| Compound | Symmetry | System | Theory | Result |
|---|---|---|---|---|
| PbNb3S6 | P63/mcm | holes | HSE06 with spin–orbit coupling | Seebeck coefficient at 900 K and a carrier concentration of 1e+18 cm⁻³ 34 μV K⁻¹; Seebeck coefficient at 900 K and a carrier concentration of 1e+19 cm⁻³ 34 μV K⁻¹; Seebeck coefficient at 900 K and a carrier concentration of 1e+20 cm⁻³ 33 μV K⁻¹; Seebeck coefficient at 900 K and a carrier concentration of 1e+21 cm⁻³ 26 μV K⁻¹ |
| CsRbVS3 | C2/m | - | r²SCAN+rVV10 | per-axis rms displacement of Cs atoms from equilibrium at 298 K 0.156 Å; per-axis rms displacement of Rb atoms from equilibrium at 298 K 0.153 Å; per-axis rms displacement of V atoms from equilibrium at 298 K 0.117 Å; per-axis rms displacement of S atoms from equilibrium at 298 K 0.149 Å |
| orthorhombic SiP | - | valence-band holes | r²SCAN with spin–orbit coupling | (PF/τ)_max (300 K) 5.9 ×10¹⁰ W/(m K² s); (PF/τ)_max (600 K) 14 ×10¹⁰ W/(m K² s); (PF/τ)_max (900 K) 20 ×10¹⁰ W/(m K² s) |
| breyite (CaSiO<sub>3</sub>) | - | at a temperature of 600 K | DFT (r2SCAN) | lattice thermal conductivity 1.9 W/m-K; monoisotopic lattice thermal conductivity 1.9 W/m-K; polycrystalline lattice thermal conductivity (100 nm grain size) 1.7 W/m-K; lattice contribution to the thermal diffusivity 0.64 mm²/s; isochoric heat capacity per unit volume 2.91 MJ/(m³ K); specific-heat-weighted anharmonic phonon linewidth in percent of frequency 4.2 |
| TmCuS2 | Pnma | - | DFT (r2SCAN) | per-axis rms displacement of Tm atoms from equilibrium at 298 K 0.087 Å; per-axis rms displacement of Cu atoms from equilibrium at 298 K 0.128 Å; per-axis rms displacement of S atoms from equilibrium at 298 K 0.090 Å |
| Tl<sub>2</sub>Nb<sub>6</sub>VCl<sub>18</sub> | R-3, No. 148 | - | r²SCAN+U | per-axis rms displacement of Tl atoms from equilibrium at 298 K 0.219 Å; per-axis rms displacement of Nb atoms from equilibrium at 298 K 0.084 Å; per-axis rms displacement of V atoms from equilibrium at 298 K 0.095 Å; per-axis rms displacement of Cl atoms from equilibrium at 298 K 0.113 Å |
| Sr<sub>2</sub>SnSeS<sub>3</sub> | Ama2, No. 40 | valence-band holes | r²SCAN with spin–orbit coupling | Seebeck coefficient at 900 K and a carrier concentration of 1e+18 cm⁻³ 719 μV K⁻¹; Seebeck coefficient at 900 K and a carrier concentration of 1e+19 cm⁻³ 520 μV K⁻¹; Seebeck coefficient at 900 K and a carrier concentration of 1e+20 cm⁻³ 323 μV K⁻¹; Seebeck coefficient at 900 K and a carrier concentration of 1e+21 cm⁻³ 132 μV K⁻¹ |
| BaZr(BO<sub>3</sub>)<sub>2</sub> | R-3c, No. 167 | - | DFT (r2SCAN) | rms displacement of Ba along c at 298 K 0.106 Å; Ba RMS displacement ⊥ c at 298 K 0.099 Å; rms displacement of Zr along c at 298 K 0.089 Å; Zr RMS displacement ⊥ c at 298 K 0.069 Å; rms displacement of B along c at 298 K 0.094 Å; B RMS displacement ⊥ c at 298 K 0.081 Å |